DFT results

formula  space group  system  theory  remark  result
Cu₄Pd₄Pt  I4/mmm  -  LDA  doubtful: it includes the strain energy of another functional's geometry  formation energy -0.04 eV per atom
Zr2Sn2S7Se  Pm  sheet, 2 layers  rVV10  -  cleavage energy 0.38 J m⁻²
Mo₆V(10-11) surface  R-3m  t_film = 11.2 Å  PBEsol  -  density of electronic states g(E) within roughly 0.2 eV on either side of the Fermi level 0.670 states/eV per atom
Hf3ZrC2Te2  P3m1  neutral Zr vacancy, 32-atom cell  r2SCAN-L  -  density of electronic states g(E) within roughly 0.4 eV on either side of the Fermi level 0.281 states/eV per atom
AlB2-type VB₂  P6/mmm  sodium incorporated on the vanadium sublattice (Na_V), sublattice concentration 1/8  PBEsol  -  substitutional energy 3.87 eV
RuFe₅Ti₃SiGe₂  Cm  -  PET-OMat-S+D3(BJ) (machine-learned potential)  -  formation energy -0.66 eV per atom
Zn₄AgPd₅(101) surface  P4/mmm  t_film = 11.4 Å  HSE06  doubtful: it includes the strain energy of another functional's geometry  E_surf 1.47 J m⁻²
SnPb₄Se₂Te₃(010) surface  Cm  t_film = 6.7 Å  PBEsol  doubtful: two programs disagree under PBEsol  calculated min. direct gap 0.582 eV
Zr₃Y₅N₈  R-3m  -  HSE06  -  density of electronic states g(E) within roughly 0.4 eV on either side of the Fermi level 0.181 states/eV per atom
Rh₅Y₄Mg  P4/mmm  hafnium incorporated on the yttrium sublattice (HfY) (14-fold site), sublattice concentration 1/16  r2SCAN+SOC  doubtful: it includes the strain energy of another functional's geometry  substitutional energy -0.32 eV
SnZrHf  P-62m  -  r2SCAN+SOC  -  calculated bandgap 0.00 eV
GaY₂Si₂  -  (100) thin film, ca. 8 Å thick, in the ordered crystal's own setting, outermost Y sites occupied by Lu  HISS  -  density of electronic states g(E) within roughly 0.2 eV on either side of the Fermi level 0.344 states/eV per atom
Ag₂AuPt(11-20) surface  R-3m  t_film = 5.6 Å  optB88-vdW  doubtful  density of electronic states g(E) within roughly 0.2 eV on either side of the Fermi level 0.529 states/eV per atom
Cu₂C₃S₃  P-1  aluminum incorporated on the carbon sublattice (AlC) (site 1 of 3), sublattice concentration 1/12  PBEsol  -  substitutional energy 0.48 eV
Al₉Pt₃Ir₃W₂Mo₇  P1  -  HSE06  -  formation energy -0.25 eV per atom
In₃AsS₂  Immm  neutral sulfur vacancy (VS), 30-atom simulation cell  r2SCAN  -  density of electronic states g(E) within roughly 0.4 eV on either side of the Fermi level 0.257 states/eV per atom
La3NiSi3  Imm2  -  r2SCAN+rVV10  -  cell volume per atom 23.3 A^3/atom
ZnLiNaSe₂(110) surface  C2/m  t_film = 11.4 Å  PBEsol  -  E_surf 0.49 J m⁻²
SnGe5SSe5  Pm  neutral S-on-Ge antisite (site 3 of 5), 24-atom cell  HSE06  -  calculated energy gap between occupied and unoccupied states 0.000 eV
Zr2SbP  P63/mmc  -  SevenNet-l3i5 (machine-learned potential)  -  cell volume per atom 21.4 A^3/atom
Zr₂HfScN₄  P2/m  neutral carbon at an interstitial site (Cᵢ), 32-atom simulation cell  r2SCAN+SOC  -  density of electronic states g(E) within roughly 0.4 eV on either side of the Fermi level 0.248 states/eV per atom
Sn₃Ge₃Si  Imm2  neutral tin vacancy (VSn) (site 2 of 6), 28-atom cell, μ_i = μ_i(pure element)  r2SCAN+SOC  doubtful: it includes the strain energy of another functional's geometry  formation enthalpy 2.08 eV
NbInSr₂O₆(010) surface  P2₁/c  t_film = 5.8 Å  r2SCAN+D3(BJ)-ATM  -  valence band maximum below the vacuum level 5.11 eV
Nb₂HfSi₂(100) surface  P4/mbm  t_film = 6.8 Å  LDA  doubtful: it includes the strain energy of another functional's geometry  E_surf 2.92 J m⁻²
Sn₃Ca₂O₈  C2/m  gallium incorporated on the tin sublattice (GaSn) (site 1 of 2), sublattice concentration 1/6  PET-OMat-S (machine-learned potential)  -  substitutional energy 1.43 eV
Al6Ge5  R-3c  P substituting for Ge (6-fold site), 1 in 30  PBEsol  -  calculated maximum gap around the Fermi energy 0.293 eV; calculated energy gap between occupied and unoccupied states 0.000 eV
TiZr₂C₂  C2/m  neutral zirconium vacancy (VZr) (5-fold site), 30-atom cell, μ_i = μ_i(pure element)  PBEsol  -  formation enthalpy 7.34 eV
AgAu₅  P-62m  -  r2SCAN  -  density of electronic states g(E) within roughly 0.2 eV on either side of the Fermi level 0.277 states/eV per atom
SrPSe₃  P2₁/c  bismuth incorporated on the selenium sublattice (BiSe) (site 2 of 3), sublattice concentration 1/24  RS-DDH  -  calculated energy gap between occupied and unoccupied states 1.309 eV; net spin magnetisation per cell 1 μ_B; largest atomic spin magnetic moment 0.320 μ_B
Pb₄S₃Se  Fmm2  neutral sulfur-on-lead antisite (SPb) (next to 5 S and 1 Se), 32-atom simulation cell  r2SCAN+rVV10  doubtful: the moment doesn't fit the electron count, so bands are partly filled on this k-mesh  net spin magnetisation per cell 1.855 μ_B; largest atomic spin magnetic moment 0.543 μ_B
Ga₆TeSe₅  P3m1  neutral selenium vacancy (VSe) (site 3 of 5), 36-atom cell, μ_i = μ_i(pure element)  HSE06+D3(BJ)  doubtful: it includes the strain energy of another functional's geometry  formation enthalpy 3.67 eV
Mg2LaZn2Sn2  R-3m  (11-20) surface, 9.4 Å film  PBEsol  -  E_surf 0.74 J m⁻²